Compound & Symmetry & Case & Method & Remark & Result \\
\hline
non-crystalline Ga2O3 & - & O atom (neighbours Ga at 1.81 Å (which has 4 O), Ga at 1.91 Å (6 O), Ga at 1.95 Å (5 O)), pristine, quenched model 5, 1 eV broadening, energies calibrated against the measured ZnO peak & LAK with a full core hole on r²SCAN geometries & such values missed their lab check; a learned potential made the glass & onset of the O K-edge absorption (where the cross-section reaches 0.25 Mb) 532.85 eV; centroid of the O K-edge absorption (over 528 to 548 eV) 539.27 eV; peak energy of the O K-edge absorption (1st of 3 peaks) 535.1 eV; peak energy of the O K-edge absorption (2nd of 3 peaks) 537.6 eV; peak energy of the O K-edge absorption (3rd of 3 peaks) 541.7 eV \\
ordered Ga0.75Al0.25P & P-43m & Mo dopant on an Al site, ordered phase of the alloy & HSE06 & less sure for a partly filled d or f shell & transition level above valence band (+1/0) 1.04 eV; transition level below conduction band (+1/0) 1.25 eV; transition level above valence band (0/-1) 1.59 eV; transition level below conduction band (0/-1) 0.70 eV \\
cubic Y2O3 & Ia-3 & Si dopant on an Y site paired with a vacancy on the O sublattice, charge 0, spin 1/2, on the Y site with 6 O at a mean 2.28 Å, about C1 symmetry, nucleus: O with 1 Si at 1.68 Å and 3 Y at 2.41 to 2.48 Å, 1.68 Å from the atom with the most spin & HSE06 & this charge is never the stable one & principal ¹⁷O hyperfine value (smallest in size) 0.18 MHz; principal ¹⁷O hyperfine value (middle in size) 1.67 MHz; principal ¹⁷O hyperfine value (largest in size) -21.1 MHz; core-polarization part of the isotropic ¹⁷O hyperfine coupling 4.97 MHz \\
Zn_Ti in Ti5Si3(0001) (Si/Ti-terminated, site depth 3.8 Å) & - & - & rev-vdW-DF2 & - & height of Zn above the clean surface's top atoms -3.79 Å; displacement of Zn from the lattice site 0.06 Å; distance from Zn to the nearest Si 2.60 Å; distance from Zn to the nearest Ti 2.60 Å; Bader charge of Zn -0.06 e; largest displacement of a host atom 0.03 Å \\
the reaction Al(CH3)2Cl* → Al(CH3)2* + Cl* on Al-terminated RuAl(100) precovered with 16.7 O per nm² & - & 1.07 nm² cell & r²SCAN+rVV10//rev-vdW-DF2 & the same calculation in rev-vdW-DF2 missed its lab check on clean surfaces' barriers; the surface itself rearranges; the layer rearranges into a lower form than its reference; it may split as it lands; the layer has a lower arrangement that the search missed; counts from the reactant's rearranged layer & activation barrier from the adsorbed reactant 0.27 eV \\
R3m-phase InGaZnO4 doped on the Zn site at Pb/(Pb + Zn) = 11.1 at.% (1.4×10²¹ Pb atoms/cm³) & - & Ga/Zn layer-ordered crystal, periodic neutral dopants, pristine r2SCAN cell, no SOC & HSE06 on r²SCAN geometries & not checked against measurements & shift of the valence band edge on doping (aligned at the host's cores) -0.078 eV; spectral weight kept by the valence band edge 86 %; share of the valence band edge on Pb 0.4 % \\
the gas-phase dissociative ionization e⁻ + Co(acac)(C2H4) → Co(acac)⁺ + C2H4 + 2 e⁻ & - & acac: acetylacetonato & r²SCAN-D4//ωB97X-D3(BJ) & not checked against measurements & thermochemical threshold energy at 0 K 8.63 eV \\
TiSi2 & Cmcm & Li dopant on a Si site, lowest-energy inequivalent site & r2SCAN & not checked against measurements & solution energy (against bulk Li and bulk Si) 0.03 eV \\
bare InP(110) surface & - & band of the antisymmetric Mo-O stretch of O bonded to In and Mo (one mode per cell) at the reacting site after the step MoO2Cl2 → MoO2Cl* + Cl*, 1.5 nm² per periodic cell & r²SCAN+rVV10 & the product may have lower forms & harmonic wavenumber 874 cm-1 \\
interfacial N-vacancy–H complex in the coherently strained Al0.25Ga0.75N/GaN(0001) heterostructure & - & 1.0 Å into the Al0.25Ga0.75N from interface 1, the Ga face, (0001), of GaN against Al0.25Ga0.75N & HSE06 & one site in one model; a metastable level; the passivant doesn't stay bonded at the defect; its depth differs with its charge; this method missed its lab check & transition level above valence band of GaN (+4/+3) 0.63 eV \\
amorphous HfO2 with 6.7 OH per nm² & - & band of the Hf-O stretch of OH bonded to two Hf (one mode per cell) at the reacting site after the step O-H* + HfCl4 → O-HfCl3* + HCl, 1.2 nm² cell & PBEsol & such values missed their lab check in r2SCAN+rVV10; one small patch, and a learned potential made the glass; the product may have lower forms; less sure, as it couples to atoms that were held & harmonic wavenumber 534 cm-1 \\
bare TiN(100) surface & - & Al atom (in CH3AlCl; bonded to C and Cl, and to N and Ti of the surface) of the adsorbed product of the step AlMe2Cl → AlMeCl* + Me*, coverage = 0.86/nm2 & r²SCAN+rVV10 & the program warned about the relaxation's electronic state; the product may have lower forms & bond length Al-C 1.98 Å; bond length Al-Cl 2.23 Å; bond length Al-N (to the surface) 1.95 Å; bond length Al-Ti (to the surface) 2.61 Å; height above the adsorbate-free surface's top heavy atom 1.9 Å \\
amorphous InGaZnO_x (In/Ga/Zn molar ratio 2/1/2) & - & Ga atom (neighbours O at 1.82, 1.83 and 1.86 Å; H at 1.63 Å; nearest metal Zn at 2.96 Å; 1.63 Å from the defect) at an O vacancy holding two H (charge 0; as two H on metals; the missing O was bonded to 1 In, 1 Ga and 1 Zn; nearest metals Ga at 1.7 Å, Zn at 2.1 Å, In at 2.2 Å, Zn at 3.4 Å and Ga at 3.5 Å) & LAK on r²SCAN geometries & such values missed their lab check; a learned potential made the glass & quadrupole coupling C_Q of ⁷¹Ga -9.7 MHz; field-gradient asymmetry η 0.67 \\
hydroxylated m-ZrO2(001) (7.5 bridging OH nm⁻²) after exchange of 7.5 OH nm⁻² for F & - & reaction OH(surface) + HF(g) → F(surface) + H2O(g), 1.07 nm² slab cell & rev-vdW-DF2//r²SCAN+rVV10 & not checked against measurements & mean reaction energy (from zero up to this coverage) -0.38 eV; mean reaction energy (from 5.6 per nm² up to this coverage) -0.34 eV \\
cobalt interstitial in amorphous Nb2O5 & - & defect charge 0, ensemble average over cells & DD-PBE0 on r²SCAN geometries & not checked against measurements; a learned potential made the glass; charge or spin leaves the guest in some cells; an electronic state is unsure & barrier to migrate 10 Å from its lowest site 0.88 eV \\
glassy HfAl2O5 & - & reaction Hf-O + H2 → Hf-H + H-O of one molecule with one Hf-O bond, after reaction at a representative 2.11 Å Hf–O bond, attacked Hf with 7 O neighbours, leaving O with 2 Al and 1 Hf at 100°, 101° to the bond & r²SCAN+rVV10 & a learned potential made the glass; other bonds change too; the attacked bond doesn't fully break & distance from the attacked Hf to the leaving O 2.41 Å; distance from the attacked Hf to the molecule's attacking H 1.95 Å; distance from the molecule's attacking H to the transferred H 1.86 Å; distance from the leaving O to the transferred H 0.98 Å \\
H-terminated Si(100)-(2×1) (one H per dimer atom) & - & band of the O-C stretch of CH3 bonded to O (mixed with the rock of CH3 bonded to O; one mode per cell) at the reacting site after the step Si-H* + Hf(MeCp)2Me(OMe) → Si-Hf(MeCp)2(OMe)* + CH4, 1.2 nm² per periodic cell & r²SCAN+rVV10 & not checked against measurements; the product may have lower forms & infrared intensity (per cell, field normal to the surface) 6.5 km/mol \\
(CH3)3CNH2 adsorbed on CH2CHCH2-precovered Rh(111) with 3.0 CH2CHCH2 per nm² & - & slab cell with a surface area of 1.01 nm² & optB88-vdW//rev-vdW-DF2 & the same calculation in rev-vdW-DF2 missed its lab check on clean surfaces; the layer rearranges into a higher form than its reference, and a lower one may exist & adsorption energy (negative if bound) -0.78 eV; change in adsorption energy from the clean surface (positive if weaker) 0.73 eV \\
OsAl & Pm-3m & Pt diffusing by the vacancy mechanism, Os sublattice, paired with V_Os, rich limits at the elemental references or the onset of spontaneous vacancy formation, other compounds not considered & PBEsol on r²SCAN geometries & the same calculation in r2SCAN missed its lab check; an upper bound; diffusion in real samples may be far faster & activation energy of diffusion with equilibrium vacancies (Os-rich) 4.38 eV; activation energy of diffusion with equilibrium vacancies (Al-rich) 3.68 eV \\
the reaction Ni(CH2CHCH2)2* → Ni(CH2CHCH2)(CH2CHCH)* + H* on Al/Ni-terminated NiAl(110) precovered with 2.1 CH2CHCH2 per nm² & - & 0.94 nm² cell & optB88-vdW//rev-vdW-DF2 & the same calculation in rev-vdW-DF2 missed its lab check on clean surfaces' barriers; it binds differently on the clean surface & energy of the transition state less that on the clean surface, both relative to the gas 0.05 eV \\
(101)-oriented alpha-cristobalite SiO2 with 4.9 Q3 Si-OH surface sites per nm² & - & band of the torsion of OH bonded to Si (one mode per cell) at the reacting site after the step Zn-O-H* + Hf(NMe2)4 → Zn-O-Hf(NMe2)3* + HNMe2 (earlier: ZnMe2 binds at O-H and loses Me as CH4, then H2O replaces the grafted group's Me with OH, releasing CH4), 1.6 nm² per periodic cell & PBEsol & not checked against measurements; the product may have lower forms & infrared intensity (per cell, field normal to the surface) 71 km/mol \\
H-covered Ge(001)-2×1, with its top layer of Si & - & reaction H* + H* → H2(g) (recombinative desorption) at neighbouring atoms of two dimers in one row (Si-H and Si-H), 2.56 nm² cell & r²SCAN+rVV10 & - & H-H distance at the transition state (a bond that the reaction forms) 0.82 Å; Si-H distance at the transition state (a bond that the reaction breaks, shorter of two) 2.22 Å; Si-H distance at the transition state (a bond that the reaction breaks, longer of two) 2.23 Å; lower bound on the transition state's imaginary frequency 365 cm-1 \\
Ca and Hf co-doped wurtzite GaN (16.7% and 16.7% of cation sites, respectively) & - & uniform switching path through layered-hexagonal, (0001) film, ε_biax = +2%, one quasirandom Ga32Ca8Hf8N48 cell & LDA & the same calculation in r2SCAN+rVV10 missed its lab check; real films switch at far lower fields & intrinsic coercive field from the path's steepest slope (forward) 20.6 MV/cm; intrinsic coercive field from the path's steepest slope (backward) 20.8 MV/cm \\
a-GaZnO (Ga:Zn = 5:1) & - & Zn atom (neighbours O at 1.88, 1.91, 2.01 and 2.31 Å; nearest metal Ga at 2.89 Å; 2.7 Å from the defect) at interstitial H (charge +1; as a hydroxyl; nearest metals Ga at 2.4 Å, Ga at 2.4 Å, Ga at 2.6 Å, Zn at 2.7 Å and Zn at 3.1 Å) & HSE06 ΔSCF on r²SCAN geometries & not checked against measurements; a learned potential made the glass; without the cell's charged background, about 0.2 eV higher per unit of positive charge & core-level Zn 2p binding-energy shift (relative to its element's mean in the defect-free film) 0.68 eV \\